| Crystal | Case | Functional | d_min(N_ads-Mo_surf) [Å] |
|---|---|---|---|
| NH3 on the 0.5 ML threefold-O (2×1) precovered Mo(110) surface | coverage 0.89 per nm², intact | rev-vdW-DF2 | 2.31 |